Rb2SnCl2F2 [Pnma] / r²SCAN+rVV10 / energy above competing phases 14 meV/atom
Ba₂CdTe₃ [Pnma, #62] / r²SCAN+rVV10 / shear modulus 17 GPa / Young's modulus 45 GPa